{"compound": "Si(100)-2×1 with the dangling bond of every dimer atom saturated by one Cl", "system": "etch step (*Si)2(*SiCl)SnCl + HCl(g) → (*Si)2SnCl2 + *SiHCl (HCl breaking the Sn-Si dimer bond; Sn in place of the reacting Si atom), 1.18 nm² cell", "method": "r2SCAN+rVV10", "length of the new Sn-Cl bond in the product [Å]": 2.35, "length of the new Si-H bond in the product [Å]": 1.49}